TiTaRe2 in Fm-3m, gap: HSE06, wavelength: 365, period: 100, width: 30, height: 100 by r2SCAN, with independent particles -> 365 nm refractive index (RI) of the film 4.08, imaginary part of the film's refractive index at 365 nm 2.64
Ca3LaRh4 in R-3m, No. 166, gap: HSE06, wavelength: 365, period: 100, width: 30, height: 150 by r2SCAN, with independent particles -> 365 nm refractive index (RI) of the film 1.76, imaginary part of the film's refractive index at 365 nm 1.88
W4Re8Al8Si15Bi4Sb in I4/mmm, No. 139, gap: HSE06, wavelength: 365, period: 100, width: 30, height: 150 by r2SCAN, with independent particles -> 365 nm refractive index (RI) of the film 4.02, imaginary part of the film's refractive index at 365 nm 1.71
Fe2RuTe3Se3 in Pmn2_1, No. 31, gap: own, wavelength: 365, period: 100, width: 30, height: 150 by r2SCAN+rVV10, with independent particles -> 365 nm refractive index (RI) of the film 3.74, imaginary part of the film's refractive index at 365 nm 2.54
Sc3Os4Sn in Im-3m, No. 229, gap: HSE06, wavelength: 365, period: 100, width: 30, height: 150 by r2SCAN, with independent particles -> 365 nm refractive index (RI) of the film 3.98, imaginary part of the film's refractive index at 365 nm 2.35
Zr6ReOs2 in Cmcm, No. 63, gap: HSE06, wavelength: 365, period: 100, width: 30, height: 150 by r2SCAN, with independent particles -> 365 nm refractive index (RI) of the film 3.21, imaginary part of the film's refractive index at 365 nm 3.29
half-Heusler LuNiBi, gap: HSE06, wavelength: 365, period: 100, width: 30, height: 150 by r2SCAN with the gap of HSE06, with independent particles -> 365 nm refractive index (RI) of the film 3.20, imaginary part of the film's refractive index at 365 nm 2.08
Ca3LaSn4 in Pmm2, No. 25, gap: HSE06, wavelength: 365, period: 100, width: 30, height: 150 by r2SCAN, with independent particles -> 365 nm refractive index (RI) of the film 2.30, imaginary part of the film's refractive index at 365 nm 2.61
Bi2SnS4 in Pnma, No. 62, gap: G0W0, wavelength: 365, period: 100, width: 30, height: 150 by r2SCAN with the gap of G0W0@r2SCAN, with independent particles -> 365 nm refractive index (RI) of the film 4.16, imaginary part of the film's refractive index at 365 nm 2.34
YGaAl in P6_3/mmc, No. 194, gap: HSE06, wavelength: 365, period: 100, width: 30, height: 150 by PBEsol, with independent particles -> 365 nm refractive index (RI) of the film 2.81, imaginary part of the film's refractive index at 365 nm 3.07
Mg36Bi12N11 in P4/mmm, No. 123, gap: HSE06, wavelength: 365, period: 100, width: 30, height: 150 by r2SCAN, with independent particles -> 365 nm refractive index (RI) of the film 3.72, imaginary part of the film's refractive index at 365 nm 2.47
CoTaRe2O5 in Pm, gap: HSE06, wavelength: 365, period: 100, width: 30, height: 150 by r2SCAN+U, with independent particles -> 365 nm refractive index (RI) of the film 2.33, imaginary part of the film's refractive index at 365 nm 1.81
Ni3GaO7 in P-1, gap: own, wavelength: 365, period: 100, width: 30, height: 150 by r2SCAN, with independent particles -> 365 nm refractive index (RI) of the film 2.41, imaginary part of the film's refractive index at 365 nm 1.78
Re3CoO in P-3m1, gap: HSE06, wavelength: 365, period: 100, width: 30, height: 150 by r2SCAN, with independent particles -> 365 nm refractive index (RI) of the film 3.93, imaginary part of the film's refractive index at 365 nm 3.13
WRe3Co in Amm2, gap: HSE06, wavelength: 365, period: 100, width: 30, height: 150 by r2SCAN, with independent particles -> 365 nm refractive index (RI) of the film 3.34, imaginary part of the film's refractive index at 365 nm 3.44
Pt7VO16 in C2/m, No. 12, gap: HSE06, wavelength: 365, period: 100, width: 30, height: 150 by r2SCAN+U with the gap of HSE06, with independent particles -> 365 nm refractive index (RI) of the film 2.84, imaginary part of the film's refractive index at 365 nm 1.03